First-principles data

| Crystal | Space group | Functional | Heat of formation [eV atom⁻¹] |
|---|---|---|---|
| Tl2HgTe2 | P21/m | SG4 | -0.08 |